{"formula": "tetragonal H2 Na2 Pd1", "sg": "I4/mmm", "xc": "r²SCAN", "electron occupation of the 4d subshell per palladium atom": 9.6, "centroid of the occupied Pd 4d PDOS (EF = 0) [eV]": -2.54, "electron occupation of the 1s subshell per hydrogen atom": 1.4, "centroid of the occupied H 1s PDOS (EF = 0) [eV]": -4.66}
{"formula": "monoclinic Be2 Li2 O3", "sg": "C2/c", "xc": "r²SCAN", "electron occupation of the 2p subshell per oxygen atom": 5.2, "centroid of the occupied O 2p PDOS (E_VBM = 0) [eV]": -2.25}
{"formula": "rhombohedral Ca2 Cu2 Ge2 La1", "sg": "R-3m", "xc": "r²SCAN+rVV10", "electron occupation of the 4s subshell per germanium atom": 1.5, "centroid of the occupied Ge 4s PDOS (EF = 0) [eV]": -8.41, "electron occupation of the 4p subshell per germanium atom": 3.7, "centroid of the occupied Ge 4p PDOS (EF = 0) [eV]": -2.14}
{"formula": "tetragonal Ga2 Rh3 W1", "sg": "P4/mmm", "xc": "r²SCAN", "electron occupation of the 4p subshell per gallium atom": 2.1, "centroid of the occupied Ga 4p PDOS (EF = 0) [eV]": -4.82}